DFT results

formula & space group & system & functional & mean transverse strain [%] \\
\hline
α-cristobalite SiO$_{2}$ & - & -1% uniaxial strain along [001] & DFT-PBE & -0.067 \\
SnSi$_{4}$Ge$_{5}$ & #160 & -1.6% uniaxial strain along [0001] & DFT-PBEsol & 0.331 \\
MgBeO2 & P3m1 & +1.5% uniaxial strain along [1-100] & DFT-PBEsol & -0.482 \\
CuAu-ordered Ga$_{2}$AsSb & - & -1% uniaxial strain along [001] & DFT-PBE & 0.308 \\
MoN & #194 & -3% uniaxial strain along [0001] & DFT-PBE & 0.845 \\
Co$_{6}$HfGe$_{6}$ & #191 & -1% uniaxial strain along [11-20] & DFT-PBEsol & 0.226 \\
HfWCSi & R3m & +1% uniaxial strain along [1-100] & DFT-PBEsol & -0.330 \\
PdCo$_{5}$ & #164 & -1.6% uniaxial strain along [1-100] & DFT-PBEsol & 0.492 \\